Simulation summary

When Na on Cd's site at the perfect screw dislocation in CdTe (cadmium(II) telluride) in F-43m (Burgers vector 1/2⟨110⟩, line along ⟨110⟩, core structure: shuffle set, in the middle of a six-membered ring, one defect per 18.5 Å of line) is calculated with r2SCAN meta-GGA (remark: not checked against measurements), the transition level above the bulk valence band (+1/-1, at the core) is 0.27 eV.
We ran PBEsol on HSE06 geometries on a Ca-on-Al substitution (CaAl) in alpha-aluminum(III) oxide in R-3c (charge +2, spin 3/2, about C3 symmetry) (remark: the ground state is unsure) and found that its net spin on all the Al atoms is -0.01 electrons, its net spin on all the Ca atoms is 0.04 electrons and its net spin on all the O atoms is 2.97 electrons.
We ran rev-vdW-DF2//r2SCAN+rVV10 on the etch reaction SnF4(s) + HBr(g) → SnF3Br(g) + HF(g) of SnF4 bulk phase in I4/mmm (remark: only r2SCAN+rVV10 has a lab check's verdict) and found that its overall reaction energy per atom removed is 0.85 eV.
When an O atom (bonded to 1 Ti at 2.00 Å and 2 Hf at 2.00 to 2.04 Å; 4.1 Å from the defect's centre; 2.0 Å into the amorphous HfO2 from the electrode's outer plane) at a C vacancy (2.0 Å into the electrode from the electrode's outer plane) in a stack of amorphous HfO2 capacitor with Ti3AlC(001) electrodes is calculated with LAK ΔSCF on r2SCAN geometries (remark: atoms' shifts narrowly missed their lab check; one small model of the interface; the stack's own moments are left out; the oxide's binding energies are probably too high), the core-level O 1s binding energy (from the Fermi level, calibrated to one measured line) is 530.74 eV.
When the vacancy–F complex (VAl–FO) in rhombohedral lanthanum aluminium oxide (charge -2) is calculated with r2SCAN meta-GGA (remark: such values missed their lab check, which had only other elements), the initial-state La 3d binding-energy shift from the perfect crystal (one atom 2.7 Å from the defect's centre) is -0.03 eV, the initial-state La 3d binding-energy shift from the perfect crystal (one atom 2.8 Å from the defect's centre, the 3rd highest in value of 3 sorts there) is -0.29 eV, the initial-state La 3d binding-energy shift from the perfect crystal (one atom 2.8 Å from the defect's centre, the 2nd highest in value of 3 sorts there) is -0.20 eV, the initial-state La 3d binding-energy shift from the perfect crystal (one atom 2.8 Å from the defect's centre, the highest in value of 3 sorts there) is -0.13 eV, the initial-state Al 2p binding-energy shift from the perfect crystal (one atom 2.9 Å from the defect's centre) is 0.07 eV and the initial-state La 3d binding-energy shift from the perfect crystal (one atom 3.7 Å from the defect's centre) is -0.24 eV.
When the Sc–Al complex (ScHf–AlZr) in ordered Hf0.5Zr0.5O2 in Pc (polar orthorhombic phase, Hf and Zr in alternate (001) planes, charge -1, spin 1/2, about C1 symmetry, nucleus: Zr with 7 O at 2.03 to 2.31 Å, 4.72 Å from the atom with the most spin) is calculated with r2SCAN on HSE06 geometries (remark: this charge is never the stable one; the isotropic part is numerically unsure by about 3 MHz; the isotropic part lacks core polarization; in a test radical the isotropic part was over 25% off the all-electron value), the isotropic ⁹¹Zr hyperfine coupling a is -2.94 MHz.
We ran r2SCAN+rVV10 on the band of the symmetric Mo-Cl stretch of Cl bonded to Mo (one mode per cell) at the reacting site after the step O-H* + MoCl5 → O-MoCl4* + HCl on (101) surface of α-cristobalite SiO2 with 4.9 Q³ silanols/nm² (1.6 nm² cell) (remark: the product may have lower forms) and found that its mean length of the stretching bonds is 2.255 Å and its Cartesian force constant between the bond's two atoms (along the bond) is 14.0 eV/Å².
We ran HSE06 hybrid DFT on the vacancy–O complex (VGa–OP) in zinc blende gallium monophosphide (charge 0, spin 1, about C3v symmetry, nucleus: Ga with 4 P at 2.36 to 2.37 Å, 4.6 Å from the atom with the most spin, mean of 6 alike) (remark: the isotropic part lacks core polarization) and found that its principal ⁶⁹Ga hyperfine value (smallest in size) is -4.17 MHz, its principal ⁶⁹Ga hyperfine value (middle in size) is -4.34 MHz and its principal ⁶⁹Ga hyperfine value (largest in size) is -4.61 MHz.
We ran LAK on r2SCAN geometries on an O atom (bonded to 4 In; 3.63 Å from the defect) at an O vacancy holding two H (charge +2; as one H on metal and a hydroxyl; the missing O was bonded to 3 In; nearest metals In at 2.0 Å, In at 2.3 Å, In at 2.7 Å, Zn at 2.8 Å and In at 3.5 Å) in amorphous In-Zn oxide (In:Zn = 5:1) (remark: such values missed their lab check; a learned potential made the glass) and found that its quadrupole coupling C_Q of ¹⁷O is 2.42 MHz.
When Fe on Ge's site in rutile GeO2 in P42/mnm (net spin 4 μB at charge 0 and 5 μB at charge -1, in a metastable form at charge 0) is calculated with HISS, the mass-weighted displacement ΔQ between the charge states (0/-1) is 1.30 amu^½ Å and the largest displacement of an atom between the charge states (0/-1) is 0.11 Å.
When the reaction AlH3Cl* → AlH2Cl* + H* on Al/Cu-terminated θ-CuAl2(101) is calculated with harmonic transition-state theory on rev-vdW-DF2 (remark: this method missed its lab check on barriers), the log10 of the forward rate constant in s⁻¹ (200 °C) is 10.1, the log10 of the forward rate constant in s⁻¹ (300 °C) is 10.6, the log10 of the forward rate constant in s⁻¹ (400 °C) is 10.9 and the log10 of the backward rate constant in s⁻¹ (300 °C, per site at unit coverages) is 7.2.
We ran PBEsol ΔSCF on r2SCAN+rVV10 geometries on a C atom (bonded to 2 H and 2 C) of intact adsorbed (3-aminopropyl)triethoxysilane on hydroxylated (-111) surface of monoclinic ZrO2 with 4.5 bridging OH groups per nm² (coverage 0.75 per nm²) (remark: its lab check passed, but had no case like this; a bond of the surface opens) and found that its core-level C 1s binding energy (from the vacuum level of the adsorbate-free surface, calibrated to one measured line) is 290.16 eV.
We ran G0W0@ωB97X-D3(BJ)//ωB97X-D3(BJ) on gaseous GeMeEt (name: ethyl(methyl)germanium) and found that its binding energy of occupied level 1 (counted from the highest, with levels of like energy grouped) is 8.2 eV, its binding energy of occupied level 2 (counted from the highest, with levels of like energy grouped) is 10.1 eV, its binding energy of occupied level 3 (counted from the highest, with levels of like energy grouped) is 12.6 eV, its binding energy of occupied level 4 (counted from the highest, with levels of like energy grouped) is 12.9 eV, its binding energy of occupied level 5 (counted from the highest, with levels of like energy grouped) is 14.1 eV and its binding energy of occupied level 6 (counted from the highest, with levels of like energy grouped) is 15.2 eV.
We ran r2SCAN+rVV10 on rescaled r2SCAN geometries on an interstitial P atom (P_i) in NiSi (nickel monosilicide) in Pnma (most stable site, P taken from P2 gas) (remark: not checked against measurements; the lowest interstitial has a host atom off its site, which may take a high barrier to reach; in the undisturbed crystal it would dissolve less, bind to vacancies much more strongly and perhaps move faster) and found that its solution energy (without zero-point energy) is 1.64 eV and its solution energy (with zero-point energy from r2SCAN) is 1.68 eV.
We ran HSE06 hybrid DFT on a Cr-on-Al substitution (CrAl) in ordered AlSb0.75As0.25 in P-43m (an ordered alloy) (remark: this method missed its lab check on levels) and found that its emission width at 300 K (electron capture at charge 0) is 0.19 eV.
When a Zn atom (bonded to 5 O at 1.93 to 2.20 Å) in amorphous InGaZnO_x (In/Ga/Zn molar ratio 2/3/1) (defect-free, quenched sample 5) is calculated with r2SCAN meta-GGA (remark: such values missed their lab check; a learned potential made the glass), the quadrupole coupling C_Q of ⁶⁷Zn is -21.5 MHz and the field-gradient asymmetry η is 0.51.